Computed values

compound & symmetry & system & functional & result \\
\hline
TbGeO$_3$Cl & #12 & - & r²SCAN & D$_{calc}$ 5.98 g cm⁻³; decomposition energy (negative if stable) 15 meV atom⁻¹ \\
intermetallic Sr$_3$Ag$_2$Sn$_3$ & #63 & (010) face & r2SCAN+rVV10 & work function φ 2.88 eV \\
zinc-blende ZnSe & F-43m & (110) surface & the study of adsorption in HSE06 (starting from r2SCAN's structures) & CO adsorption energy (HSE06) -0.21 eV \\
Th$_2$Re$_2$Si$_2$C & #12 & - & r²SCAN & D$_{calc}$ 11.57 g cm⁻³; decomposition energy (negative if stable) -77 meV atom⁻¹; cohesive energy E$_c$ 6.88 eV per atom; Fermi-level density of states 0.27 per eV per atom \\
yttrium molybdenum oxide YMoO$_3$ & #62 & - & r2SCAN+U & cell volume per atom 12.4 Å³ per atom \\
intermetallic HfZn & #221 & (111) face & r²SCAN & γ$_{surf}$ 2.10 J/m^2 \\
monoclinic Sr$_2$SiO$_4$ & - & (010) face & r²SCAN & r2SCAN molecular adsorption energy of CH$_4$ -0.22 eV \\
molybdenum germanide Mo$_5$Ge$_3$ & #140 & (101) face & r²SCAN & work function φ 4.41 eV \\
calcium tantalum nitride Ca$_3$TaN$_3$ & #63 & - & r²SCAN & calculated smallest direct gap 0.97 eV; calculated fundamental gap including spin–orbit effects 0.97 eV \\
SrAg2GeS4 & I222 & - & r2SCAN+rVV10 & ΔE$_f$ -0.89 eV per atom \\
barium silver oxide BaAgO$_2$ & #123 & - & r²SCAN & D$_{calc}$ 6.87 g cm⁻³; decomposition energy (negative if stable) -17 meV atom⁻¹; cohesive energy E$_c$ 4.27 eV per atom; Fermi-level density of states 0.15 per eV per atom \\
SbB$_3$O$_6$ & #5 & - & HSE06 & calculated smallest direct gap 5.83 eV; calculated fundamental gap including spin–orbit effects 5.28 eV \\